Computed values

According to transition-state theory on rev-vdW-DF2//r2SCAN+rVV10, the reaction HfCl4 → HfCl3* + Cl* at a full inhibitor layer of butylamine (bound by BuNH2 → C4H10N* + ½ H2; 6.1 per nm²) on clean copper (111) surface (in-plane cell area 1.48 nm², pressure of the gas 10 Pa) (remark: not checked against measurements; a product has no bond to the surface, and might desorb; an inhibitor lifts off the surface, over an unknown barrier; from a constrained structure, not a true saddle; includes a rearrangement of the surface; the inhibitors move aside, over an unknown barrier; with estimated vibrations) has a lg(k_rev/s⁻¹), T = 250 °C of -0.1. At the transition-state theory on rev-vdW-DF2//r2SCAN+rVV10 level, the reaction MoO2Br2 → MoO2Br* + Br* at a full inhibitor layer of bis(dimethylamino)dimethylsilane (bound by SiMe2(NMe2)2 → SiC6H17N2* + ½ H2; 2.0 per nm²) on clean molybdenum (110) surface (in-plane cell area 1.54 nm², pressure of the gas 10 Pa) (remark: not checked against measurements; from a constrained structure, not a true saddle; the inhibitors move aside, over an unknown barrier; the rate leaves out the wait in a deeper state, so may be far too fast; the top may be a constrained point on the way into the layer; with estimated vibrations) shows a lg(k_rev/s⁻¹), T = 400 °C of -12.5 and a log10 of the reaction probability per impingement at T = 400 °C of -0.1. According to transition-state theory on optB88-vdW//r2SCAN+rVV10, the reaction MoCl5 → MoCl4* + Cl* at a full inhibitor layer of benzotriazole (bound by benzotriazole + OH* → C6H4N3* + H2O; 3.6 per nm²), less one molecule per cell, on amorphous Al2O3 film surface with an areal OH density of 7.2/nm² (in-plane cell area 1.11 nm², pressure of the gas 10 Pa) (remark: not checked against measurements; a product has no bond to the surface, and might desorb; an unconfirmed saddle; one patch of a glass that a learned potential made; other bonds change too; the slab has a lower form; with estimated vibrations) has a lg(k_rev/s⁻¹), T = 400 °C of 1.6. According to transition-state theory on rev-vdW-DF2//r2SCAN+rVV10, the reaction N-H* + Ru(EtCp)2 → N-Ru(EtCp)* + EtCpH (Ru(EtCp)2 = bis(ethylcyclopentadienyl)ruthenium) at a full inhibitor layer of 2,2,6,6-tetramethyl-3,5-heptanedione (enol) (bound by Hthd + NH2* → C11H19O2* + NH3; 1.7 per nm²), less one molecule per cell, on NH2/NH-terminated amorphous Si3N4 (4.3 NH2/nm², 4.3 NH/nm²) (in-plane cell area 1.16 nm², pressure of the gas 10 Pa) (remark: not checked against measurements; its edge-sharing tetrahedra may be unusually reactive; one patch of a glass that a learned potential made; the reference layer relaxed to a lower form; the slab has a lower form; with estimated vibrations) has a lg(k_rev/s⁻¹), T = 250 °C of 8.1, an Arrhenius activation energy for desorption of the gaseous product at 250 °C of 1.47 eV and a base-10 logarithm of the product desorption rate constant in s⁻¹ at 250 °C of 4.2. According to transition-state theory on optB88-vdW//r2SCAN+rVV10, the reaction MoCl5 → MoCl4* + Cl* at a full inhibitor layer of dichlorodimethylsilane (bound by SiMe2Cl2 → SiC2H6* + 2 Cl*; 2.0 per nm²) on clean tungsten (110) surface (in-plane cell area 1.48 nm², pressure of the gas 10 Pa) (remark: not checked against measurements; an unconfirmed saddle; the inhibitors move aside, over an unknown barrier; with estimated vibrations) has a lg(k_rev/s⁻¹), T = 400 °C of 8.2 and a log10 of the reaction probability per impingement at T = 400 °C of 0.0. According to transition-state theory on optB88-vdW//r2SCAN+rVV10, the reaction HfCp(NMe2)3 → C11H22HfN3* + H* (by C-H scission; HfCp(NMe2)3 = (cyclopentadienyl)tris(dimethylamido)hafnium) at a full inhibitor layer of benzenethiol (bound by PhSH → C6H5* + S* + ½ H2; 1.9 per nm²) on bare Ru(0001) (1.57 nm² cell, gas at 10 Pa) (remark: not checked against measurements; a product has no bond to the surface, and might desorb; the inhibitors move aside, over an unknown barrier; with estimated vibrations) has a lg(k_rev/s⁻¹), T = 250 °C of 5.9. At the transition-state theory on r2SCAN+rVV10 level, the reaction Ru(C6H6)(chd) → Ru(chd)* + C6H6* (and then C6H6 leaves to the gas; Ru(C6H6)(chd) = (benzene)(1,3-cyclohexadiene)ruthenium) on bare TiN(100) surface (in-plane cell area 1.16 nm², pressure of the gas 10 Pa) (remark: this method missed its lab check on sticking probabilities; a higher saddle may lie on the way) shows a lg(k_rev/s⁻¹), T = 250 °C of 3.4 and a log10 of the reaction probability per impingement at T = 250 °C of 0.0. According to transition-state theory on HSE06-D3(BJ)//r2SCAN+rVV10, the reaction O-H* + HfCpCl3 → O-Hf(C5H5)Cl2* + HCl (HfCpCl3 = trichloro(cyclopentadienyl)hafnium) on Cu2O(100) with bridging OH at an areal density of 5.6/nm², standing in for copper's native oxide (in-plane cell area 1.43 nm², pressure of the gas 10 Pa) (remark: r2SCAN+rVV10 missed its lab check on sticking probabilities) has a lg(k_rev/s⁻¹), T = 250 °C of 9.7 and a log10 of the reaction probability per impingement at T = 250 °C of 0.0. According to transition-state theory on optB88-vdW//r2SCAN+rVV10, the reaction [C4H10O3P]H* + Hf(NMe2)4 → [C4H10O3P]Hf(NMe2)3* + HNMe2 (Hf(NMe2)4 = tetrakis(dimethylamido)hafnium) at a full inhibitor layer of butylphosphonic acid (bound by BuPO3H2 + OH* → PC4H10O3* + H2O; 4.5 per nm²) on hydroxylated m-ZrO2(-111) with 4.5 × 10¹⁴ bridging OH/cm² (in-plane cell area 1.33 nm², pressure of the gas 10 Pa) (remark: not checked against measurements; a product has no bond to the surface, and might desorb; an unconfirmed saddle; other bonds change too; the reference layer relaxed to a lower form; with estimated vibrations) has a lg(k_rev/s⁻¹), T = 250 °C of 0.8. At the transition-state theory on r2SCAN+rVV10 level, the reaction [C2H5O]* + HfCl4 → Cl* + [C2H5O]HfCl3 at a full inhibitor layer of ethanol (bound by EtOH + OH* → C2H5O* + H2O; 5.9 per nm²) on amorphous HfO2 with 6.7 OH per nm² (1.19 nm² cell, gas at 10 Pa) (remark: not checked against measurements; from a constrained structure, not a true saddle; in the adsorbed product the ligand only bridges to the surface; one patch of a glass that a learned potential made; the top may be a constrained point on the way into the layer; with estimated vibrations) shows a lg(k_rev/s⁻¹), T = 250 °C of 1.6. At the transition-state theory on optB88-vdW//r2SCAN+rVV10 level, the reaction C4H10O3P* + H* → BuPO3H2 at a full inhibitor layer of butylphosphonic acid (bound by BuPO3H2 + OH* → PC4H10O3* + H2O; 3.4 per nm²) on amorphous SiO2 film surface with an areal OH density of 4.1/nm² (1.45 nm² supercell) (remark: r2SCAN+rVV10 missed its lab check on layers' densities and losses; one patch of a glass that a learned potential made; other bonds change too; the slab has a lower form) shows a lg(k_rev/s⁻¹), T = 250 °C of 1.8, an Arrhenius activation energy for desorption of the gaseous product at 250 °C of 2.86 eV and a base-10 logarithm of the product desorption rate constant in s⁻¹ at 250 °C of -7.1. According to transition-state theory on optB88-vdW//r2SCAN+rVV10, the reaction Si-H* + MoOCl4 → Si-(MoOCl4·H)* on fully H-covered 4H-SiC(0001) with one adatom on each top Si site (in-plane cell area 0.98 nm², pressure of the gas 10 Pa) (remark: r2SCAN+rVV10 missed its lab check on sticking probabilities; on the hexagonally stacked one of this polytype's two terraces) has a lg(k_rev/s⁻¹), T = 250 °C of -1.5. At the transition-state theory on r2SCAN+rVV10 level, the reaction O-H* + Hf(NMe2)4 → O-Hf(NMe2)3* + HNMe2 (with further changes of bonds; Hf(NMe2)4 = tetrakis(dimethylamido)hafnium) on amorphous Si2N2O with 1.7 NH2, 3.4 OH and 3.4 NH per nm² (1.18 nm² cell, gas at 10 Pa) (remark: this method missed its lab check on sticking probabilities; its edge-sharing tetrahedra may be unusually reactive; one patch of a glass that a learned potential made; other bonds change too; the slab has a lower form; with estimated vibrations) shows a lg(k_rev/s⁻¹), T = 250 °C of 4.8. According to transition-state theory on r2SCAN+rVV10, the reaction HfI4 → HfI3* + I* on bare cubic TaN(100), distorted (in-plane cell area 1.54 nm², pressure of the gas 10 Pa) (remark: this method missed its lab check on sticking probabilities; its electronic state is in doubt; the ideal slab's distortion is peculiar to this cell; the product is barely a minimum) has a lg(k_rev/s⁻¹), T = 250 °C of 12.1. According to transition-state theory on rev-vdW-DF2//r2SCAN+rVV10, the reaction Hf(NEtMe)4 → C12H31HfN4* + H* (by C-H scission, with further changes of bonds; Hf(NEtMe)4 = tetrakis(ethylmethylamido)hafnium) on bare C54-phase TiSi2(001) (in-plane cell area 1.57 nm², pressure of the gas 10 Pa) (remark: this method missed its lab check on sticking probabilities; other bonds change too; the slab has a lower form) has a lg(k_rev/s⁻¹), T = 250 °C of 9.9 and a log10 of the reaction probability per impingement at T = 250 °C of 0.0. According to transition-state theory on rev-vdW-DF2//r2SCAN+rVV10, the reaction O-H* + Ru(EtCp)2 → O-Ru(EtCp)* + EtCpH (Ru(EtCp)2 = bis(ethylcyclopentadienyl)ruthenium) on amorphous InGaZnO4 with 6.9 OH per nm² (1.16 nm² cell, gas at 10 Pa) (remark: this method missed its lab check on sticking probabilities; one patch of a glass that a learned potential made; the slab has a lower form) has a lg(k_rev/s⁻¹), T = 250 °C of 7.9 and a log10 of the reaction probability per impingement at T = 250 °C of -16.4.